We ran r2SCAN on Ca3GeN3 (space group R-3, rhombohedral) and found that its computed E_gap is 0.79 eV.
We ran PBEsol on LaAuZn2Ge (space group Fmm2) and found that its computed E_gap is 0.00 eV.
When AgAuSc (space group I4mm, tetragonal) is calculated with SCAN, the computed E_gap is 0.00 eV.
When PbSn3Mo2 (space group Fmm2, orthorhombic) is calculated with PBEsol+SOC, the computed E_gap is 0.00 eV.
When CrCs2F5 (space group P4/mmm, tetragonal) is calculated with r2SCAN+rVV10, the computed E_gap is 2.70 eV.
We ran TPSSh on AlGaB2N4 (space group Cm, monoclinic) (under biaxial strain of -2.4% in the (100) plane) and found that its computed E_gap is 4.63 eV.
We ran GFN1-xTB (tight binding) on Si3C2 (space group Cm) and found that its computed E_gap is 0.00 eV.
When MoTiZr4N6 (space group P3m1, trigonal) is calculated with HSE06, the computed E_gap is 0.00 eV.
We ran rSCAN on NaSbS (space group P21/m, monoclinic) (remark: doubtful: the gap is so narrow that the bands may be crossed or inverted) and found that its computed E_gap is 0.03 eV.
We ran DD-RSH-CAM on Sr3Se2Te (space group P-3m1, trigonal) and found that its computed E_gap is 2.99 eV.
When Zn2Ag2Y (space group I4/mmm, tetragonal) (under biaxial strain of +1.2% in the (110) plane) is calculated with HSEsol, the computed E_gap is 0.00 eV.
When GaAu (space group P63/mmc, hexagonal) is calculated with HSE06, the computed E_gap is 0.00 eV. Experimentally, GaAu (B31) has a band gap of 0 eV (a metal, no gap).
When Pt2Co2Y4BC (space group I4/mmm, tetragonal) is calculated with LDA, the computed E_gap is 0.00 eV.
We ran HISS on TaNi5 (space group P-62m) and found that its computed E_gap is 0.00 eV.
We ran HSE06+D3 on BCl3 (space group P63/m, hexagonal) (1 GPa) and found that its computed E_gap is 6.00 eV.
We ran r2SCAN+D4 on CuC4N2H4Cl2 (space group C2/m, monoclinic) and found that its computed E_gap is 1.10 eV.
When Cu2Ba (space group Cmmm, orthorhombic) is calculated with HSEsol, the computed E_gap is 0.00 eV.
We ran HISS on Mo2SSe2Te (space group Pm) (-2% biaxial strain in the (001) plane) and found that its computed E_gap is 1.51 eV.
We ran HSE06+D3(BJ) on VWSe3Te (space group P3m1, trigonal) and found that its computed E_gap is 0.00 eV.
When Zn2CaSO6 (space group R-3, rhombohedral) is calculated with LDA, the computed E_gap is 2.71 eV.
We ran HSE06 on Rb3AuI2 (space group Immm) and found that its computed E_gap is 3.86 eV.
When FeAs2O (space group Pmc21) (-2.4% uniaxial strain along [100]) is calculated with rVV10, the computed E_gap is 0.18 eV.
We ran r2SCAN on Ag2B2Te3Se (space group C2, monoclinic) and found that its computed E_gap is 1.36 eV.
We ran HSE06 on Cr3V2 (space group I4/mmm, tetragonal) (under biaxial strain of +0.5% in the (110) plane) and found that its computed E_gap is 0.00 eV.